Computed values

crystal  symmetry  method  ε_s
Ga₂Ag₂SeS₃  C2  DFT (r2SCAN)  9
ZnCd₂Se₃  Imm2  r2SCAN and r2SCAN+rVV10  10
MoInMgO₄  Imma  r2SCAN+U and HSE06  9
GaMg₂SbO₆  R3  DFT (r2SCAN)  11